First-principles data

compound & symmetry & method & remark & formation energy [eV per atom] & experiment \\
\hline
InGa5Bi6 & P3m1 & DFT-LDA & doubtful: it includes the strain energy of another functional's geometry & 0.0 & - \\
GaPt$_2$TiLa & I$\bar{4}$m2, tetragonal & optB86b-vdW & - & -1.0 & - \\
Ir$_3$AlTa & Cmcm, orthorhombic & r²SCAN+SOC & - & -0.6 & - \\
MgIn$_2$ & I4/mcm, tetragonal & optB88-vdW & doubtful: it includes the strain energy of another functional's geometry & 0.0 & - \\
VCu2Zn & P4/mmm & MACE-MPA-0 (machine-learned potential) & - & 0.0 & - \\
Re$_2$S$_2$TeSe & Imm2, orthorhombic & HSE & - & -0.5 & - \\
PdRh$_2$Co & I$\bar{4}$m2, tetragonal & SevenNet-l3i5 (machine-learned potential) & - & 0.1 & - \\
Al$_5$CoTi & P4/mmm, tetragonal & DFT-LDA & - & -0.5 & - \\
Cd$_3$S$_2$Se & C2/c, monoclinic & r²SCAN+rVV10 & - & -0.7 & - \\
HfPt2Se5Te & Cm & r²SCAN+SOC & doubtful: it includes the strain energy of another functional's geometry & -0.7 & - \\
ZnCsAs & P$\bar{6}$m2, hexagonal & MACE-MPA-0 (machine-learned potential) & - & -0.4 & - \\
Sn$_2$TiHf$_3$ & Fmm2, orthorhombic & GGA-PBEsol & - & -0.3 & - \\
Ir$_3$RuSc$_4$ & Im$\bar{3}$m, cubic & PET-OMAD-S (machine-learned potential) & - & -0.9 & - \\
Cr3Si-type Ta$_3$Si & - & GGA-PBEsol & - & -0.3 & Ta3Si (P42/n): formation enthalpy = -154 kJ/mol (298 K) \\
AgKSe & P4/nmm, tetragonal & PET-MAD-S 1.6 (machine-learned potential) & - & -0.8 & - \\
Sc$_4$La$_4$SeS & C2/m, monoclinic & GGA-PBEsol & - & -0.6 & - \\
Na2InAsI6 & R3 & HSE & - & -0.8 & - \\
Cs3AgO & P63/mmc & SevenNet-0+D3(BJ) (machine-learned potential) & - & -0.6 & - \\
Co$_2$Rh$_2$SrBaAs$_4$ & C222, orthorhombic & DFT-LDA & - & -0.7 & - \\
AgH$_4$WNS$_4$ & I$\bar{4}$, tetragonal & SCAN+rVV10 & - & -0.5 & - \\
Ta$_4$Ti & R$\bar{3}$m, rhombohedral & HSE & - & 0.1 & - \\
Mg2CdZnSe4 & Pmm2 & PET-MAD-S 1.6 (machine-learned potential) & - & -1.1 & - \\
GaAu$_3$Ca$_2$ & Cm, monoclinic & optB88-vdW & doubtful: it includes the strain energy of another functional's geometry & -0.8 & - \\
RbPbTlBr6 & P312 & SevenNet-l3i5+D3(BJ) (machine-learned potential) & - & -1.1 & - \\
NbB$_4$ & P6$_3$/mmc, hexagonal & TM & - & -0.3 & - \\
GaInZnSe$_4$ & I$\bar{4}$, tetragonal & WC & - & -0.6 & - \\
Cd3Mn3S2Se4 & P-3m1 & HSE & not the ground state & -0.8 & - \\
Sr$_2$Ge$_3$Al$_5$ & P$\bar{4}$m2, tetragonal & optB88-vdW & doubtful: it includes the strain energy of another functional's geometry & -0.3 & - \\
Zn$_3$HfAg$_2$ & P4/mmm, tetragonal & GGA-PBEsol & - & -0.1 & - \\
Cs2ZnSi & Cmcm & SevenNet-l3i5 (machine-learned potential) & - & 0.0 & - \\
MgCd$_3$S$_2$Se$_2$ & R3m, rhombohedral & GGA-PBEsol & - & -0.8 & - \\
Zn$_2$IrAl & I$\bar{4}$m2, tetragonal & HSE & doubtful: it includes the strain energy of another functional's geometry & -0.5 & - \\